Calculated properties

Formula, Symmetry, Method, Remark, Result
wurtzite AgI, -, r2SCAN+rVV10 and r2SCAN, signs depend on the cell's orientation, e15 component of the piezoelectric stress tensor -0.13 C/m2; e31 component of the piezoelectric stress tensor -0.15 C/m2; e33 component of the piezoelectric stress tensor 0.27 C/m2
ZnCr₂VO₆, #1, r2SCAN+U and HSE06, signs depend on the cell's orientation, e31 component of the piezoelectric stress tensor -0.92 C/m2; e32 component of the piezoelectric stress tensor -1.02 C/m2; e33 component of the piezoelectric stress tensor -0.22 C/m2; e34 component of the piezoelectric stress tensor 0.17 C/m2; e35 component of the piezoelectric stress tensor -0.35 C/m2; e36 component of the piezoelectric stress tensor -0.18 C/m2
Ba₂Sc₂O₅, #46, DFT-r2SCAN, signs depend on the cell's orientation, e15 component of the piezoelectric stress tensor -0.33 C/m2; e24 component of the piezoelectric stress tensor -0.07 C/m2; e31 component of the piezoelectric stress tensor -0.66 C/m2; e32 component of the piezoelectric stress tensor -0.10 C/m2; e33 component of the piezoelectric stress tensor 0.10 C/m2
Cu₂MgSnTe₄, #121, r2SCAN+rVV10 and r2SCAN, signs depend on the cell's orientation, e14 component of the piezoelectric stress tensor 0.07 C/m2; e36 component of the piezoelectric stress tensor 0.00 C/m2
AgBC₄N₄, #215, DFT-r2SCAN, signs depend on the cell's orientation, e14 component of the piezoelectric stress tensor 0.04 C/m2
Hg₂ZnS₃, #36, DFT-r2SCAN, signs depend on the cell's orientation, e15 component of the piezoelectric stress tensor -0.29 C/m2; e24 component of the piezoelectric stress tensor -0.29 C/m2; e31 component of the piezoelectric stress tensor -0.33 C/m2; e32 component of the piezoelectric stress tensor -0.36 C/m2; e33 component of the piezoelectric stress tensor 0.53 C/m2
Al₂SnTe, #122, r2SCAN+rVV10 and r2SCAN, signs depend on the cell's orientation, e14 component of the piezoelectric stress tensor 0.21 C/m2; e36 component of the piezoelectric stress tensor 0.18 C/m2
MgCdTe₂, #6, r2SCAN+rVV10 and r2SCAN, signs depend on the cell's orientation, e31 component of the piezoelectric stress tensor -0.03 C/m2; e32 component of the piezoelectric stress tensor -0.02 C/m2; e33 component of the piezoelectric stress tensor 0.04 C/m2; e35 component of the piezoelectric stress tensor -0.02 C/m2